compound  symmetry  case  method  remark  result
Sr3Ti2RuO9  P-3m1  Ba substituting for Sr (site 2 of 2), 1 in 6  GGA-PBEsol  -  substitution energy 0.17 eV
HfV3In2C2(11-20) surface  P3m1  7.6 Å film  HSE06  doubtful: it includes the strain energy of another functional's geometry  surface energy 2.11 J/m²
zinc-blende ZnS  F-43m  Ag substituting for Zn, 1 in 27  PBEsol+D3(BJ)  doubtful: it includes the strain energy of another functional's geometry  substitution energy 2.46 eV
NbCuAl  I4mm  neutral Nb vacancy, 27-atom cell  GGA-PBEsol  -  density of states within about 0.4 eV of the Fermi level 0.456 states/eV per atom
V2Pt3  I4/mmm  neutral carbon interstitial, 25-atom cell  GGA-PBEsol  -  density of states within about 0.4 eV of the Fermi level 0.790 states/eV per atom
silicon monotelluride  C2  sheet, 1 layer  r2SCAN+D3(BJ)  -  ionization potential 4.42 eV
BaInP  Pnma  Sb substituting for P, 1 in 8  GGA-PBEsol  -  density of states within about 0.4 eV of the Fermi level 0.204 states/eV per atom
CoNi2Cu(110) surface  P4/mmm  3.5 Å film  GGA-PBEsol  -  net magnetic moment 0.79 μB per atom
orthorhombic calcium metagermanate perovskite(100) surface  -  8.0 Å film  rigid-ion Morse (force field)  -  surface energy 1.87 J/m²
SrPb2Te3  P-3m1  -  r2SCANh  -  theoretical widest gap near the Fermi level 1.896 eV; theoretical gap between filled and empty levels 1.896 eV
Mg3La3Au2In(10-10) surface  P-62m  13.1 Å film  HSE06  -  work function 2.84 eV
AgS2  Cc  neutral vacant silver site (site 2 of 2), 36-atom cell, S-rich  vdW-DF2  doubtful: it includes the strain energy of another functional's geometry  formation energy 0.55 eV
ZrTi6Sn2Si2  R3m  -  r²SCAN  -  volume 17.7 Å³ per atom
CaZn3Ga  I4mm  -  r²SCAN  -  volume 18.7 Å³ per atom
α-ThSi2-type LaGe2  I41/amd  As substituting for Ge, 1 in 20  GGA-PBEsol  -  density of states within about 0.4 eV of the Fermi level 0.466 states/eV per atom
Rb2NiH4  -  (100) film, about 9 Å thick (on the ordered crystal's own axes)  HSE06  -  theoretical band gap 2.73 eV
MgCo4Ge6  I-42m  -  r²SCAN  -  density of states within about 0.4 eV of the Fermi level 0.302 states/eV per atom
FeCuO3(0001) surface  R-3  18.2 Å film  r2SCAN+rVV10  not the ground state  largest spin moment on one atom 1.984 μB
cadmium hexafluorozirconate(001) surface  Fm-3m  12.7 Å film  HSE06  -  electron affinity 3.57 eV
Li4BaAs2(11-20) surface  R-3m  11.1 Å film  WC  doubtful: it includes the strain energy of another functional's geometry  surface energy 0.82 J/m²
KNa2Ag3P2  R-3m  cadmium dopant on a silver site, 1 in 12  r²SCAN  -  lattice constant a 5.694 Å; lattice constant c 19.87 Å; mean distance from the doped site to its 2 nearest neighbours 2.489 Å; change in volume per atom 0.423 %
A15 trichromium silicide  -  -  r²SCAN  -  density of states within about 0.4 eV of the Fermi level 0.648 states/eV per atom
bismuth oxytelluride  I4/mmm  selenium dopant on a tellurium site, 1 in 5  GGA-PBEsol  -  substitution energy -0.29 eV
Sn3O4  Pbam  -  r²SCAN  -  volume 16.4 Å³ per atom